Calculated properties

With PBEsol ΔSCF on r2SCAN+rVV10 geometries, we obtain for a Cl atom (in Cl2HSi; bonded to Si; Cl-Si 2.07 Å) of reacted SiHCl3 (split into Cl2HSi (on O) and Cl (on Zn)) on fluorinated wurtzite ZnO(10-10), with 11.9 F per nm² (coverage 0.75 per nm²) (remark: its lab check passed, but had no case like this; the surface is metastable, as it has a lower form; other products may be lower) a core-level Cl 2p3/2 binding energy (from the vacuum level of the adsorbate-free surface, calibrated to one measured line) of 206.78 eV. Calculations on a Cl atom (bonded to Si, and to Hf of the surface; one of 2 alike) of intact adsorbed SiMe2Cl2 on amorphous HfO2 with 6.7 OH per nm² (coverage 0.84 per nm²) with r2SCAN ΔSCF on r2SCAN+rVV10 geometries (remark: its lab check passed, but had no case like this; one small patch, and a learned potential made the glass; at best metastable, as a reacted form is lower; a bond of the surface opens) yield a core-level Cl 2p3/2 binding energy (from the vacuum level of the adsorbate-free surface, calibrated to one measured line) of 202.93 eV.